At the r2SCAN level, Zr6VBi2 (P-62m) shows a nearest-neighbour Zr–V distance of 2.69 Å and a nearest-neighbour Zr–Bi distance of 3.07 Å. According to r²SCAN+U, monoclinic MgCrF5 (P2_1/c) has a nearest-neighbour Cr–F distance of 1.86 Å and a nearest-neighbour Mg–F distance of 1.92 Å. According to r2SCAN, rhombohedral Li5Tl2 (R-3m) has a nearest-neighbour Li–Tl distance of 2.81 Å and a Li–Li nearest-neighbor distance of 2.84 Å. At the r2SCAN level, cubic Mg2Zn11 (Pm-3) shows a Zn–Zn nearest-neighbor distance of 2.50 Å and a nearest-neighbour Mg–Zn distance of 2.87 Å. According to r²SCAN+rVV10, tetragonal CeEuTe4 (P4mm) has a Te–Te nearest-neighbor distance of 3.15 Å, a nearest-neighbour Ce–Te distance of 3.25 Å and a nearest-neighbour Eu–Te distance of 3.25 Å. According to r²SCAN+U, monoclinic NaMoSiO5 (C2/c) has a nearest-neighbour Si–O distance of 1.63 Å, a nearest-neighbour Mo–O distance of 1.90 Å and a nearest-neighbour Na–O distance of 2.30 Å. At the r2SCAN level, tetragonal HfNb2Al2 (P4/mbm) shows an Al–Al nearest-neighbor distance of 2.51 Å, a nearest-neighbour Nb–Al distance of 2.69 Å and a nearest-neighbour Hf–Al distance of 2.85 Å. According to r2SCAN, tetragonal niobium diboride (I4_1/amd) has a B–B nearest-neighbor distance of 1.80 Å and a nearest-neighbour Nb–B distance of 2.41 Å. At the r²SCAN+rVV10 level, Cs3NaU2Se6 (C2/m) shows a nearest-neighbour U–Se distance of 2.85 Å, a nearest-neighbour Na–Se distance of 3.04 Å and a nearest-neighbour Cs–Se distance of 3.48 Å. At the r2SCAN level, RbLiBi2Mo4O16 (C2/c) shows a nearest-neighbour Mo–O distance of 1.73 Å, a nearest-neighbour Li–O distance of 2.02 Å, a nearest-neighbour Bi–O distance of 2.27 Å and a nearest-neighbour Rb–O distance of 2.78 Å. According to r2SCAN, NaTaO2 (P63/mmc) has a nearest-neighbour Ta–O distance of 2.15 Å and a nearest-neighbour Na–O distance of 2.32 Å. According to r2SCAN, BaNiRuAs2 (I-4m2) has a nearest-neighbour Ni–As distance of 2.39 Å, a nearest-neighbour Ru–As distance of 2.39 Å and a nearest-neighbour Ba–As distance of 3.42 Å. According to r²SCAN+rVV10, EuPb2Bi (P4/mmm) has a nearest-neighbour Eu–Bi distance of 3.42 Å and a Pb–Pb nearest-neighbor distance of 3.42 Å. According to r2SCAN, orthorhombic Mg8RuCu2 (Immm) has a nearest-neighbour Mg–Cu distance of 2.72 Å, a nearest-neighbour Mg–Ru distance of 2.78 Å and a Mg–Mg nearest-neighbor distance of 2.83 Å. According to r2SCAN, tetragonal Mn4SiSb2 (I4/mcm) has a Si–Si nearest-neighbor distance of 2.42 Å, a nearest-neighbour Mn–Si distance of 2.54 Å and a nearest-neighbour Mn–Sb distance of 2.76 Å. At the r2SCAN level, tetragonal Ag2TiSiO5 (P4/nmm) shows a nearest-neighbour Si–O distance of 1.63 Å, a nearest-neighbour Ti–O distance of 1.70 Å and a nearest-neighbour Ag–O distance of 2.44 Å. According to r²SCAN+rVV10, monoclinic CsYFeS3 (P2_1/m) has a nearest-neighbour Fe–S distance of 2.29 Å, a nearest-neighbour Y–S distance of 2.69 Å and a nearest-neighbour Cs–S distance of 3.46 Å. According to r2SCAN, monoclinic MgAgInSn (Cm) has a nearest-neighbour Ag–In distance of 2.75 Å, a nearest-neighbour Ag–Sn distance of 2.88 Å and a nearest-neighbour Mg–Ag distance of 2.93 Å. At the r2SCAN level, La2Au5Zn3 (Ibam) shows a nearest-neighbour Au–Zn distance of 2.54 Å and a nearest-neighbour La–Au distance of 3.11 Å. At the r2SCAN level, orthorhombic Y5Pt4 (Pnma) shows a Pt–Pt nearest-neighbor distance of 2.76 Å and a nearest-neighbour Y–Pt distance of 2.82 Å. According to r2SCAN, tetragonal Ba4Pt2Au (I-42d) has a nearest-neighbour Ba–Pt distance of 3.13 Å and a nearest-neighbour Ba–Au distance of 3.26 Å. According to r²SCAN+rVV10, monoclinic C11H14ClNOS (P2_1) has a nearest-neighbour C–H distance of 1.08 Å, a nearest-neighbour C–N distance of 1.28 Å, a C–C nearest-neighbor distance of 1.38 Å, a nearest-neighbour O–S distance of 1.48 Å and a nearest-neighbour C–Cl distance of 1.73 Å. According to r²SCAN+U+rVV10, tetragonal Cs3MnCl7 (P4/mbm) has a nearest-neighbour Mn–Cl distance of 2.28 Å and a nearest-neighbour Cs–Cl distance of 3.42 Å. At the r2SCAN level, tetragonal La2NbRh4As3 (P-4m2) shows a nearest-neighbour Rh–As distance of 2.47 Å, a nearest-neighbour Nb–Rh distance of 2.53 Å and a nearest-neighbour La–As distance of 3.19 Å.